Computed values

At the hybrid DFT (HSE06) level, CoSi2Al6 in P-62m (remark: doubtful: it includes the strain energy of another functional's geometry) shows a ΔEf of -0.11 eV atom⁻¹.
At the PET-MAD-S 1.6 (machine-learned potential) level, La3YSc4Sb4 in I4mm shows a minimum optical phonon frequency ω_min at the Γ point (imaginary modes negative) of 69.82 1/cm.
According to PET-MAD-S 1.6+D3(BJ) (machine-learned potential), Mg2AsH in R-3m has a ΔEf of -0.50 eV atom⁻¹.
At the rSCAN level, ScHfIrAg in F-43m shows a ΔEf of -0.60 eV atom⁻¹.